Calculated properties

UCe₂S₅ [Pnma, No. 62] by HSE06 → theoretical least direct gap 1.49 eV
CuBa₂Sb₂ [C2/m, No. 12] by HSE06 → theoretical least direct gap 0.20 eV, theoretical band gap with spin-orbit coupling 0.12 eV, theoretical least direct gap with spin-orbit coupling 0.18 eV